First-principles data

[HSE06] MgHgMoO4 in F-43m: calculated band gap = 4.31 eV
[r2SCAN] RbC2O2 in C2/m: calculated band gap = 3.03 eV
[r2SCAN+U] RbCrHfF7 in Cmc2_1: calculated band gap = 2.25 eV
[r2SCAN0] LiRaF3 in Pm-3m: calculated band gap = 10.37 eV
[r2SCAN] Rb3VTe4 in I-43m: calculated band gap = 0.91 eV
[HSE06] SrCa2Br6 in Pbcn: calculated band gap = 5.66 eV
[r2SCAN] Sr3CoMnO7 in I4mm: calculated band gap = 0.00 eV
[HSE06] brucite-type iron(II) hydroxide: calculated band gap = 3.00 eV
[HSE06] Cd3SbI3 in Amm2: calculated band gap = 1.48 eV
[r2SCAN+rVV10] LiNiF3 in P1: calculated band gap = 3.28 eV
[HSE06] NaCl-type silver(I) iodide: calculated band gap = 1.77 eV [measured: AgI (phase not stated): band gap 2.8 eV (direct)]
[HSE06] NaCdP in P63/mmc: calculated band gap = 0.98 eV